We ran r2SCAN meta-GGA on GaSb (gallium antimonide) (F-43m, cubic) ((110) biaxial tension, equal in-plane strains, zero out-of-plane normal stress) and found that its distance between the Ga-Sb neighbours that the load stretches most (at 0% biaxial strain) is 2.657 Å, its distance between the Ga-Sb neighbours that the load stretches most (at 0.8% biaxial strain) is 2.672 Å, its distance between the Ga-Sb neighbours that the load stretches most (at 2% biaxial strain) is 2.697 Å, its distance between the Ga-Sb neighbours that the load stretches most (at 4% biaxial strain) is 2.741 Å, its distance between the Ga-Sb neighbours that the load stretches most (at 6% biaxial strain) is 2.787 Å and its distance between the Ga-Sb neighbours that the load stretches most (at 8% biaxial strain) is 2.833 Å.